- gas-phase reaction e + YH2(OH) → OH⁺ + YH2 + 2e: r2SCAN-D4//ωB97X-D3(BJ) (remark: not checked against measurements) 0 K thermochemical limit for the reaction 18.45 eV
- the C54 TiSi2(001) / 6.8 Cl atoms per nm² / C54 TiSi2(001) junction, listed from the bottom up, close-packed rows parallel, with a the shortest axis and c the longest: RPBE (remark: the same calculation in r2SCAN missed its lab check; an idealized interface; the parted faces rebuild; a lower structure may exist) minimum work of separation 0.18 J m-2
- β-Si3N4 (P63/m), Si on N's site next to a vacancy of N, on the N site with 3 Si neighbours at a mean 1.73 Å and the N site with 3 Si neighbours at a mean 1.74 Å, net spin 0 μB at charge +2 and 1 μB at charge +1, in a metastable form at charge +1: HISS (remark: such values missed their lab check) photoluminescence linewidth at 0 K for recombination of a conduction-band electron with the defect in charge state +2 0.55 eV, 0 K emission peak width (FWHM) for capture of a VBM hole by the +1 charge state 0.56 eV
- single Sc atom on free-standing graphene with a C monovacancy: rev-vdW-DF2 on r2SCAN+rVV10 geometries (remark: not checked against measurements; leaving the opening costs more) penetration barrier through the sheet from the landing site 4.32 eV
- the gas-phase dissociation Ru(CO)3(PMe3) → Ru(CO)2(PMe3) + CO: r2SCAN-D4//ωB97X-D3(BJ) (remark: not checked against measurements) bond dissociation energy (BDE) at 0 K 2.17 eV
- hydroxylated monoclinic HfO2(001) (7.6 bridging OH per nm²) with adsorbed NH3, coverage 0.95 per nm², intact: r2SCAN+rVV10 Bader charge on the adsorbate (net, positive for electron loss) 0.08 e, adsorbate-induced shift of the vacuum level -0.65 eV
- amorphous-phase InGaZnO4, O atom (bonded to 1 In, 1 Ga and 1 Zn; 3.54 Å from the defect) at an O vacancy (charge 0; the missing O was bonded to 2 In and 1 Ga; nearest metals In at 1.9 Å, In at 1.9 Å, Ga at 3.0 Å, In at 3.1 Å and Ga at 3.5 Å): LAK on r2SCAN geometries (remark: such values missed their lab check; a learned potential made the glass) ¹⁷O quadrupole coupling C_Q (eQV_zz/h) 4.75 MHz
- C (carbon) (Fd-3m, cubic), Ni substitutional, net spin 0 μB at charge +2 and 1 μB at charge +1: r2SCAN meta-GGA configuration-coordinate difference ΔQ between the q = +2 and q = +1 equilibrium geometries 0.92 amu^½ Å, largest atomic displacement between the +2 and +1 charge states 0.10 Å